Simulation summary

formula	case	theory	remark	surface energy γ (mean of both faces, relative to the crystal and free HF and H2O at 0 K) [J m⁻²]	energy relative to the bulk hexagonal (P-3m1) phase and free HF and H2O at 0 K [meV per cation]	energy of the exchange reaction between the bare film and HF, evolving H2O, per O replaced by 2 F (negative if exothermic) [eV]	abs(E_vac(top face) − E_vac(bottom face)) [eV]
free-standing (01-11) film of 6 cation layers cut from hexagonal (P-3m1) La2O3	3 O removed per face with 2 F added for each, per 55 Å² cell, 2×1 periodicity, orientation indexed to a = 3.9 Å, b = 3.9 Å, c = 6.1 Å	LDA on r2SCAN+rVV10 geometries	not checked against measurements	-1.6	-455.2	-2.795	0.00